Computed values

amorphous In-Ga-Zn oxide (In:Ga:Zn = 3:2:1), O atom (bonded to 1 In and 2 Ga; 3.08 Å from the defect) at an O vacancy holding two H (charge +2; as one H on metal and a hydroxyl; the missing O was bonded to 1 In, 1 Ga and 1 Zn; nearest metals Zn at 1.9 Å, Ga at 1.9 Å, In at 2.3 Å, Ga at 3.3 Å and In at 3.7 Å) | r2SCAN (remark: such values missed their lab check; a learned potential made the glass) | ¹⁷O quadrupolar coupling constant C_Q 5.17 MHz | EFG tensor asymmetry 0.36